{"compound": "HCOOH* → COOH* + H* on Ru(0001)", "method": "harmonic transition-state theory on r²SCAN+rVV10//rev-vdW-DF2", "remark": "the same calculation in rev-vdW-DF2 missed its lab check on barriers", "log10 of the forward rate constant in s⁻¹ at 200 °C": 12.6, "log10 of the forward rate constant in s⁻¹ at 300 °C": 12.6, "log10 of the forward rate constant in s⁻¹ at 400 °C": 12.5, "log10 of the reverse rate constant in s⁻¹ at 300 °C, per site at unit coverages": 4.7, "log10 of the reactive sticking coefficient at 300 °C": 0.0}
{"compound": "the reaction MoO2Br2* → MoOBr2* + O* on Mo(111)", "method": "harmonic transition-state theory on optB88-vdW//rev-vdW-DF2", "remark": "the same calculation in rev-vdW-DF2 missed its lab check on barriers; it probably has a faster way to split", "log10 of the forward rate constant in s⁻¹ at 200 °C": 5.7, "log10 of the forward rate constant in s⁻¹ at 300 °C": 7.0, "log10 of the forward rate constant in s⁻¹ at 400 °C": 7.9, "log10 of the reverse rate constant in s⁻¹ at 300 °C, per site at unit coverages": 6.6, "log10 of the reactive sticking coefficient at 300 °C": 0.0}
{"compound": "dissociation of adsorbed Si₂H₆ into adsorbed SiH₃SiH₂ and H on Cl-precovered Rh(111) (4.0 Cl atoms per nm²)", "system": "in-plane cell area 1.01 nm²", "method": "harmonic transition-state theory on optB88-vdW//rev-vdW-DF2", "remark": "the same calculation in rev-vdW-DF2 missed its lab check on clean surfaces' barriers; it may split as it lands; the saddle is mainly another motion than the bond's breaking", "log10 of the forward rate constant in s⁻¹ at 200 °C": 11.2, "log10 of the forward rate constant in s⁻¹ at 300 °C": 11.3, "log10 of the forward rate constant in s⁻¹ at 400 °C": 11.3}